DFT results

Q: What does PBEsol ΔSCF on HSE06 geometries give for an As atom (bonded to 1 Si at 2.42 Å, 1 Ga at 2.49 Å and 1 In at 2.67 Å; bonded to the added Si; 0.6 Å into the In0.5Ga0.5As from the interface) at a Ga dangling bond (backed by three As) with Si in place of the Ga (charge +1; spin moment 1 μB; 1.0 Å into the In0.5Ga0.5As from the interface) in a stack of Al2O3/In0.5Ga0.5As(110) (remark: atoms' shifts narrowly missed their lab check; one small model of the interface; the alloy is an ordered stand-in)?
A: The initial-state contribution to the As 3d core-level shift relative to the same atom without the defect is 0.62 eV and the final-state relaxation contribution to the As 3d BE shift vs. the same atom with no defect is -0.09 eV.